Calculated properties

With ωB97X-D3(BJ), we obtain for the transition state of the gas-phase protolysis MoCp2Cl2 + CH3OH → Mo(CH3O)CpCl2 + CpH (triplet path) an imaginary-mode wavenumber (magnitude) of 1220 cm-1, a Hirshfeld charge of the first reactant fragment of 0.01 e and an excess of spin-up over spin-down electrons on the first reactant's atoms of 1.93.
With ωB97X-D3(BJ), we obtain for the SiCl(CH₃)₃ + CH₃CH₂OH → Si(CH₃)₃(OCH₂CH₃) + HCl TS (protolysis, gas phase) (singlet path) an imaginary-mode wavenumber (magnitude) of 153 cm-1 and a Hirshfeld charge of the first reactant fragment of -0.21 e.
With B3LYP-D4/C-PCM, we obtain for the first transition state in the aqueous cleavage of the Si-Br bond of Si(SiH3)3-Br (a cluster model of silicon after a halogen's etch) by HF (3 further explicit waters, etchant at 1 mol/L, associative path; at this point: Si-F forms and 2 H transfers) an abs(ν_imag) of 183 cm-1.
Calculations on the transition state of the gas-phase oxidative addition Mo(CO)5 + H2S → MoH(SH)(CO)5 (singlet path) with ωB97X-D3(BJ) yield an imaginary-mode wavenumber (magnitude) of 710 cm-1, a r(C–H) for the extra bond linking the two reactants of 1.79 Å, a MBO(C–H) for the additional bond between reactants 1 and 2 of 0.15 and a Hirshfeld charge of the first reactant fragment of 0.17 e.
Calculations on the second transition state in the aqueous cleavage of the Si-N bond of Si(NH2)3-NH2 (a cluster model of silicon nitride) by H2F3⁻ (3 further explicit waters, etchant at 1 mol/L, associative path; at this point: 2 H transfers) with B3LYP-D4/C-PCM yield an abs(ν_imag) of 868 cm-1.
With ωB97X-D3(BJ), we obtain for the TS for gas-phase activation of SiH₂Cl₂ by Mo(CH₂CHCHCH₂)₂ via oxidative addition to form Mo(CH₂CHCHCH₂)₂(SiH₂Cl)Cl (triplet path) an imaginary-mode wavenumber (magnitude) of 85 cm-1, a r(C–Si) for the extra bond linking the two reactants of 2.54 Å, a MBO(C–Si) for the additional bond between reactants 1 and 2 of 0.31, a Hirshfeld charge of the first reactant fragment of 0.10 e and an excess of spin-up over spin-down electrons on the first reactant's atoms of 1.84.
With ωB97X-D3(BJ), we obtain for the transition state for the gas-phase ligand-exchange reaction WH₃F₃ + SiH₄ → WH₄F₂ + SiH₃F (singlet path) an imaginary-mode wavenumber (magnitude) of 322 cm-1, a r(W–Si) for the extra bond linking the two reactants of 3.04 Å, a MBO(W–Si) for the additional bond between reactants 1 and 2 of 0.16 and a Hirshfeld charge of the first reactant fragment of 0.02 e.
With ωB97X-D3(BJ), we obtain for the transition state for the gas-phase ligand-exchange reaction ZrF₄ + SiH₂Cl₂ → ZrHF₃ + SiHCl₂F (singlet path, step 1 of 2) an imaginary-mode wavenumber (magnitude) of 100 cm-1, a r(Zr–Si) for the extra bond linking the two reactants of 2.90 Å, a MBO(Zr–Si) for the additional bond between reactants 1 and 2 of 0.18, a r(Zr–Cl) for the extra bond linking the two reactants of 2.75 Å, a MBO(Zr–Cl) for the additional bond between reactants 1 and 2 of 0.32 and a Hirshfeld charge of the first reactant fragment of -0.08 e.